Q: What does DFT-r2SCAN give for an O atom (bonded to 2 Ga and 1 Zn; 3.73 Å from the defect) at an O vacancy with one H 2.5 Å away (charge -1; as H on metal; the missing O was bonded to 2 Ga and 2 Zn; the metals nearest to the vacant site are Zn at 1.6 Å, Ga at 2.1 Å, Ga at 2.2 Å, Zn at 2.4 Å and Ga at 3.6 Å) in amorphous gallium-zinc oxide (2:1 Ga:Zn) (remark: not checked against measurements; a learned potential made the glass; metals trap two of the electrons; without the cell's charged background, about 0.2 eV higher per unit of positive charge; with the core hole its sign may differ)?
A: The O 1s XPS binding energy shift (initial-state approximation) referenced to the mean of all O sites in the defect-free film is -0.39 eV and the ΔE$_{B}$(O 1s, initial state) with respect to the same site in the defect-free cell is -0.20 eV.